| Compound | Symmetry | Case | Theory | Remark | Result |
|---|---|---|---|---|---|
| dissociative electron ionisation of an isolated IrF2(NH2) molecule giving neutral IrF(NH2), F⁺ and 2 outgoing electrons | - | - | ωB97M-V//ωB97X-D3(BJ) | not checked against measurements; a ground state's spin is unsure | thermochemical threshold energy at 0 K 21.18 eV |
| single Co adatom on Co(0001) under 1.5% biaxial compressive strain | - | - | transition-state theory on RPBE | not checked against measurements; only a scale, as the barrier is under 3 kT | rate per path of hopping in the easiest direction (250 °C) 1.7e+11 s⁻¹; rate per path of hopping in the easiest direction (400 °C) 3.1e+11 s⁻¹ |
| amorphous sp²-bonded BN | - | one Ne atom, at one cell's lowest site, centred 2.86 Å from the nearest atom of the undisturbed glass, closest contact Ne to N 2.90 Å, at rest | r2SCAN+rVV10 | the glass is a bond-switching model | harmonic wavenumber of the guest with the glass held still (highest mode) 120 cm-1; harmonic wavenumber of the guest with the glass held still (2nd highest mode) 90 cm-1; harmonic wavenumber of the guest with the glass held still (3rd highest mode) 60 cm-1 |
| In-Ga-Zn oxide (amorphous, 2:1:1 metal atomic ratio) | - | O atom (bonded to 3 In and 1 Zn; 3.67 Å from the defect) at interstitial H (charge +1; as a hydroxyl; nearest metals Zn at 2.5 Å, Ga at 2.5 Å, In at 2.6 Å, Ga at 2.7 Å and In at 2.8 Å) | LAK on r2SCAN geometries | such values missed their lab check; a learned potential made the glass | quadrupole coupling C_Q of ¹⁷O -1.61 MHz |
| gas-phase dissociation Hf(NH2)2(NMe2)⁻ → Hf(NH2)(NMe2)⁻ + NH2 | - | - | ωB97M-V//ωB97X-D3(BJ) | not checked against measurements | dissociation energy at 0 K 4.45 eV |
| Al(NMe2)3 adsorbed on Ir(111), with a quarter layer of O in fcc hollows (2×2) | - | molecular adsorption, coverage 0.98 nm⁻² | rev-vdW-DF2 | not checked against measurements; counts from the monomer, though the vapour can be largely dimers | adsorption energy (negative if bound) -3.07 eV |
| diamond-cubic Ge | - | (C_Ge + H_i) complex, at the measured lattice, charge -1, atom: Ge with 3 Ge at 2.47 Å and 1 C at 3.17 Å, 2.1 Å from the defect | HSE06 ΔSCF on r2SCAN geometries | such values missed their lab check; one k-point can split like atoms by about 0.3 eV | core-level Ge 2p binding-energy shift (relative to the perfect crystal) -1.02 eV |
| Hf(OEt)4 adsorbed on dried amorphous SiO2, with strained, exposed Si and 1.4 free OH per nm² | - | coverage 0.34 per nm², intact | rev-vdW-DF2//r2SCAN+rVV10 | the same calculation in r2SCAN+rVV10 missed its lab check; one small patch, and a learned potential made the glass; counts from the monomer, though the vapour can be largely dimers; the surface is metastable, as it has a lower form; at best metastable, as a reacted form is lower in r2SCAN+rVV10 | adsorption energy (negative if bound) -3.00 eV |
| NiCp adsorbed on Ni(111) | - | - | rev-vdW-DF2 | - | shortest bond from adsorbate Ni to surface Ni 2.32 Å; Ni-C bond length within the adsorbate 2.10 Å; C-C bond length within the adsorbate 1.43 Å |
| amorphous In-Ga oxide (In:Ga = 1:1) | - | O atom (bonded to 2 In and 1 Ga at 1.82 to 2.21 Å), defect-free, quenched sample 4 | HSE06 on r2SCAN geometries | such values missed their lab check; a learned potential made the glass | quadrupole coupling C_Q of ¹⁷O 4.15 MHz |
| GeH(SiH3)2-GeH3 + H2O2 reaction in water (Ge-Ge bond oxidation, SiGe cluster model) | - | 3 additional explicit water molecules, 1 M etchant, single-step oxidation | ωB97M-V/C-PCM//B3LYP-D4 | this method missed its lab check; the change with temperature is unreliable; B3LYP-D4 and ωB97M-V disagree, so the saddle may be misplaced; probably too high, as this functional overestimates saddles with a long O-O bond; ωB97M-V's barriers for Ge and SiGe are far above those from measured etch rates | log10 of the Eyring rate per bond in s⁻¹ (80 °C, 1 mol/L of etchant) -15.5 |
| 5-layer stack of WSe2 in AbA BcB CbC AcA CaC stacking | - | anion positions in capital letters, lowest atomic plane first | r2SCAN+rVV10 | - | spacing between the facing atomic planes of layers 1 and 2 (from the bottom) 3.279 Å; spacing between the facing atomic planes of layers 2 and 3 (from the bottom) 3.258 Å; spacing between the facing atomic planes of layers 3 and 4 (from the bottom) 3.273 Å; spacing between the facing atomic planes of layers 4 and 5 (from the bottom) 3.267 Å |
| dissociative electron ionisation of an isolated HN3 molecule giving neutral N2H, N⁺ and 2 outgoing electrons | - | parent molecule: hydrazoic acid | CCSD(T)//ωB97X-D3(BJ) | - | thermochemical threshold energy at 0 K 18.77 eV |
| cubic Al2Sc | Fd-3m | V_Al center | PBEsol + defect scattering theory | not checked against measurements | residual resistivity in the dilute limit 24.8 μΩ cm per at.% |
| periclase (MgO) | - | Sc_Mg center, global-minimum configuration found for each charge state | DD-r2SCAN | the supercell may bias an open shell's anisotropy; not checked against measurements | lowest principal value of the elastic dipole (positive if it expands the crystal) (charge 0) 5.6 eV; middle principal value of the elastic dipole (positive if it expands the crystal) (charge 0) 8.4 eV; highest principal value of the elastic dipole (positive if it expands the crystal) (charge 0) 8.4 eV |
| diamond (C) | - | N_C center, uncharged, spin magnetic moment 1 μB | DFT (r2SCAN) | - | distance from N to C (the 3 nearest C) 1.47 Å; stretching force constant between N and C (the 3 nearest C) 14.8 eV/Å²; distance from N to C (the 4th nearest C) 2.04 Å; stretching force constant between N and C (the 4th nearest C) 6.5 eV/Å² |
| gas-phase dissociation ZrCp(NH2) → ZrCp + NH2 | - | - | ωB97M-V//ωB97X-D3(BJ) | not checked against measurements; a ground state's spin is unsure | bond dissociation energy at 0 K 4.43 eV |
| β-Si3N4 | P63/m | Rh_Si center, total magnetic moment 1 μB for q = -4 and 0 μB for q = -5 | HISS | an unsure charge correction; such values missed their lab check | emission width at 0 K (hole capture at charge -5) 0.52 eV |
| aqueous hydrolysis of the Si-N bond of Si(NH2)3-N(SiH3)2 (Si3N4 cluster model) assisted by ethylenediamine (EDA) | - | 3 extra explicit H2O, [etchant] = 1 M, associative pathway | ωB97M-V/SMD//B3LYP-D4 | this method missed its lab check | electronic energy of the product complex relative to the separated reactants -59.9 kJ/mol |
| a Si dangling bond (backed by three O) near the interface of SiO2 on Si(001) (model 2) | - | 2.6 Å into the amorphous SiO2 from interface 1, total charge 0, reaction: Si-H + H′2 → Si-H′ + HH′ | DFT (r2SCAN) | one path at one site in one model; the same calculation in HSE06 missed its lab check | forward barrier 2.74 eV; reverse barrier 2.71 eV; reaction energy (final less initial state) 0.03 eV |
| Ge(001)–GeO2 interface model 2 | - | Ge atom (bonded to 1 O at 1.77 Å and 3 Ge at 2.42 to 2.46 Å; 1.6 Å into the Ge from the interface) in a stack | PBEsol ΔSCF on HSE06 geometries | atoms' shifts narrowly missed their lab check; one small model of the interface | core-level Ge 2p binding-energy shift (relative to the mean line inside the Ge) 0.52 eV; initial-state part of the Ge 2p shift (relative to the mean line inside the Ge) 0.16 eV; final-state (screening) part of the Ge 2p shift (relative to the mean line inside the Ge) 0.36 eV |
| gas-phase ion-pair formation e⁻ + Hf(NMe2)3(OiPr) → Hf(NMe2)3⁺ + OiPr⁻ + e⁻ | - | - | PBE0-D3(BJ)//ωB97X-D3(BJ) | not checked against measurements | thermochemical threshold energy at 0 K 8.78 eV |
| the reaction Ti(N(CH3)2)3Cp(g) + 2 SiH4(g) → TiSi2(s) + 3 CH3NCH2(g) + 5/2 C2H4(g) + 3 H2(g) | - | - | ωB97M-V with measured sublimation enthalpies and rev-vdW-DF2's formation energy of the solid | this method missed its lab check | reaction enthalpy at 298 K 2.76 eV |
| an isolated pair of neutral Y and Ba atoms | - | lowest electronic state found, the interaction energy over the bare nuclei's repulsion | scalar-relativistic r2SCAN | not checked against measurements | screening function (1.4 Å apart) 0.00280; screening function (1.5 Å apart) 0.00209; screening function (1.6 Å apart) 0.00155; screening function (1.8 Å apart) 0.000814; screening function (2 Å apart) 0.000398; screening function (2.2 Å apart) 0.000172 |
| gaseous GaCl2Br | - | - | PBE0-D3(BJ) | - | dipole moment 0.41 D; HOMO energy -9.01 eV; calculated HOMO-LUMO gap 6.79 eV; zero-point energy 9.2 kJ/mol; standard entropy at 298 K 344 J/(mol K); harmonic wavenumber of the strongest infrared band 462 cm-1 |
| AlCl/Ru(0001) | - | surface cell area 1.02 nm² | optB88-vdW//rev-vdW-DF2 | not checked against measurements; at best metastable in rev-vdW-DF2 | mean adsorption energy per adsorbate (negative if bound) (11.8 per nm²) -2.80 eV |
| H3PO4-mediated Si–N bond breaking with H3O⁺ participation in the Si(NH2)2(OH)-NHSiH3 cluster model of SiN_x in aqueous media | - | associative reaction path, 1 M etchant as a preformed complex, 3 added explicit waters | ωB97M-V/SMD//B3LYP-D4 | this method missed its lab check | Gibbs energy of the third intermediate relative to the separated reactants (adduct, 25 °C) -76.5 kJ/mol; Gibbs energy of the product complex relative to the separated reactants (25 °C) -139.5 kJ/mol |
| tetragonal Mo5Ge3 | I4/mcm | cell and coordinates from the r²SCAN meta-GGA | HSE06 + Boltzmann transport with a constant mean free path | the same calculation in r2SCAN missed its lab check | ordinary weak-field Hall coefficient at 295 K (negative if electron-like) (field along a) -5.22 ×10⁻¹⁰ m³/C; ordinary weak-field Hall coefficient at 295 K (negative if electron-like) (field along c) 1.99 ×10⁻¹⁰ m³/C; ordinary weak-field Hall coefficient at 295 K (negative if electron-like) (averaged over directions) -2.82 ×10⁻¹⁰ m³/C |
| zinc-blende AlP | - | Co_Al center, charge state -1, 3 unpaired electrons, free-carrier scattering neglected, defect concentration 1 × 10²⁰ cm⁻³ | HSE06 (partly with r2SCAN force constants) + T-matrix and Boltzmann transport | the same calculation in r2SCAN missed its lab check on dopants that give free carriers; the defect's scattering is probably a little low; leaves out scattering by the defect's spin or reorientation | lattice thermal conductivity at 300 K (free paths limited by boundaries to 20 nm) 11.6 W/(m K); lattice thermal conductivity at 300 K (free paths limited by boundaries to 100 nm) 24.6 W/(m K); lattice thermal conductivity at 300 K (free paths limited by boundaries to 1000 nm) 44.1 W/(m K) |
| amorphous In-Zn oxide (In:Zn = 1:1) | - | O atom (bonded to 3 In and 1 Zn at 2.02 to 2.31 Å), defect-free, quenched sample 2 | LAK on r2SCAN geometries | such values missed their lab check; a learned potential made the glass | quadrupole coupling C_Q of ¹⁷O -1.88 MHz |
| cubic TiN | Fm-3m | (5 -1 1) free surface, off-axis (100), non-reconstructed, step termination of lowest PBEsol energy at midpoint μ, min. coordination 3 at N, nitrogen surplus of 0.5 atoms/period after accounting for bulk and terraces | DFT-PBEsol | not checked against measurements | work function 4.0 eV |
| gaseous NFCl | - | name: chlorofluoronitrogen | r2SCAN-D4//ωB97X-D3(BJ) | not checked against measurements | vertical ionization energy 10.93 eV; adiabatic ionization energy 10.77 eV; vertical electron affinity 0.86 eV |